* amorphous Al2O3 surface with an OH density of 7.2 nm⁻², reaction O-H* + SiMe(NMe2)3 → O-SiMe(NMe2)2* + HNMe2 (SiMe(NMe2)3 = tris(dimethylamino)(methyl)silane), 1.11 nm² surface unit cell, gas-phase pressure of 10 Pa: transition-state theory on HSE06-D3(BJ)//r²SCAN+rVV10 (remark: r2SCAN+rVV10 missed its lab check on sticking probabilities; a higher saddle may lie on the way; one patch of a glass that a learned potential made; the slab has a lower form) Arrhenius activation energy of the reaction from the adsorbed state at 250 °C 0.71 eV, lg(k/s⁻¹) for the reaction starting from the adsorbed state, 250 °C 4.9, log10 of the reaction probability at 250 °C -7.8
* an O vacancy near the interface of SiO2 on Si0.5Ge0.5(001) strained to Si, 0.3 Å into the Si0.5Ge0.5 from interface 1: HISS (remark: one site in one model; shallow levels aren't counted) stable charge state q for EF anywhere in the Si0.5Ge0.5 band gap 0.00 e
* AlEt3 adsorbed on a free monolayer of MoS2, molecularly adsorbed at 0.72 per nm²: r²SCAN+rVV10 (remark: not checked against measurements; counts from the monomer, though the vapour can be largely dimers) adsorption energy, defined as E(adsorbate/surface) − E(surface) − E(free adsorbate) -0.75 eV
* perovskite-structured KTaO3, (001) film, -1% epitaxial strain, P4mm phase, pseudocubic a ≤ b, monodomain, at constant strain and T = 0 K: r²SCAN+rVV10 with PBEsol's Born charges and ε∞ (remark: this method missed its lab check; functionals disagree over twofold along one direction; functionals disagree on how polar it is; the cell is polar, so this may be a frozen ferroelectric's response; the soft mode is very sensitive to the pseudopotentials) mean static relative permittivity 99.4, out-of-plane static dielectric constant 145, static dielectric constant along a 76.6, εb(0) 76.6, static dielectric tensor component εcc 145
* 4H-silicon carbide, (V_{C}–H_{i}) defect complex, lowest formation energy configuration for each q: HSE06 (remark: not checked against measurements) charge-state +3 relaxation volume, Fermi level pinned to the valence band edge 3.3 Å3, relaxation volume in charge state +3 with the Fermi level at the conduction band minimum 4.4 Å3, slope of defect formation energy vs. (001) biaxial tensile strain, charge state +3, Fermi level at VBM -168 meV/%, minimum ∂E_form/∂ε over orientations, uniaxial tension along [100] with lateral relaxation, charge state +3, Fermi level at Ev -78 meV/%, formation energy change per unit tensile strain under [100] uniaxial stress, highest value over orientations, q = +3, EF at the valence band maximum -61 meV/%
* the gas-phase ligand exchange Zn(C2H5)2 + Al(CH3)3 → Zn(C2H5)(CH3) + Al(C2H5)(CH3)2: ωB97X-D3(BJ) entropy change of the reaction at 298 K and 1 bar 13.0 J/(mol K), change in zero-point energy on reaction 0.1 kJ mol⁻¹
* the reaction Rh(EtCp)* + H* → Rh* + EtCpH* on Rh(111), EtCpH: 1-ethylcyclopentadiene: optB88-vdW//rev-vdW-DF2 (remark: the same calculation in rev-vdW-DF2 missed its lab check; the saddle is only one stage's, and another may be higher; DFT didn't follow the whole path) activation energy Ea (reference: reactants adsorbed separately) 1.46 eV
* low quartz (silicon dioxide), Mg_{Si}, lowest formation energy configuration for each q: HSEsol (remark: the supercell may bias an open shell's anisotropy; not checked against measurements) lowest eigenvalue of the elastic dipole tensor in charge state -1, with the Fermi level at the VBM (positive for lattice expansion) -1.2 eV, intermediate principal value of the elastic dipole tensor (positive = expansive) for charge state -1, Fermi level at the VBM 1.7 eV, largest principal elastic dipole component, q = -1, Fermi level referenced to and set at the VBM (positive sign for lattice dilation) 6.6 eV
* bare (-111) surface of monoclinic ZrO2, C atom (bonded to 3 H and C) of intact adsorbed EtSH, adsorbed at a surface density of 0.75 × 10¹⁴ per cm²: HSE06 ΔSCF on r²SCAN+rVV10 geometries (remark: its lab check passed, but had no case like this) C 1s BE (vs. E_vac of the adsorbate-free surface, one-point calibration to experiment) 290.18 eV
* Cl-covered Pd(110) at a coverage of 18.7 Cl atoms/nm², starting from the clean surface, 0.86 nm² surface cell: r²SCAN+rVV10 (remark: a rebuilt layer, which a real surface needn't reach; its electronic state is in doubt; r2SCAN+rVV10's magnetism here may be an artefact; this method missed its lab check on level shifts) work function Φ 5.93 eV, work function change upon surface modification 1.18 eV
* the fcc Rh(111) / 4 atomic planes of hcp Ru(0001) / fcc Rh(111) junction, listed from the bottom up, strained by up to 0.4%, close-packed rows parallel, the two leads twinned: RPBE (remark: the same calculation in r2SCAN missed its lab check; an idealized interface) adhesion energy of the Ru/upper Rh interface 4.25 J m-2
* breakdown of SiH(CH3)2 already adsorbed on tungsten (110) into SiHCH3* and CH3*: RPBE//rev-vdW-DF2 (remark: not checked against measurements) reaction energy with each species adsorbed separately -0.68 eV
* V_O near the a-Al2O3/β-Ga2O3(-201) interface, 6.0 Å into the β-Ga2O3 from interface 2, at a site bonded to 4 Ga: r2SCAN (remark: one site in one model; the same calculation in HSE06 missed its lab check) charge transition level (CTL) +2/0 with the β-Ga2O3 VBM set to zero 2.50 eV
* gas-phase DEA channel SbO(OH)2 + e⁻ → SbO(OH) + OH⁻: CCSD(T)//ωB97X-D3(BJ) (remark: not checked against measurements) minimum energy thermochemically required for the reaction at 0 K -0.01 eV
* rutile-structured TiO2 with Ti-site Sn substitution (1 in 8 f.u.), commensurately strained (110) thin film on MoO2, film space group Cm, ideal rutile frame with b ≥ a: r²SCAN+rVV10 (remark: not checked against measurements; the cell is polar, so this may be a frozen ferroelectric's response; undoped rutile TiO2 comes out much too soft; includes local shifts around the defects) ionic polarization calculated from formal charges 6.9 μC cm⁻²
* amorphous In-Ga-Zn-O (In:Ga:Zn = 5:1:6), O atom (bonded to 4 In; 2.29 Å from the defect) at an O vacancy (charge +2; the missing O was bonded to 4 In; nearest metals In at 1.8 Å, In at 2.2 Å, In at 2.2 Å, In at 2.8 Å and In at 3.6 Å): r2SCAN (remark: not checked against measurements; a learned potential made the glass; includes a lasting rearrangement of the glass; without the cell's charged background, about 0.2 eV higher per unit of positive charge; with the core hole its sign may differ) O 1s binding energy shift in the initial-state approximation, relative to the O mean in the pristine film 0.24 eV, O 1s BE shift (initial state only, same atom, defective minus pristine) 0.21 eV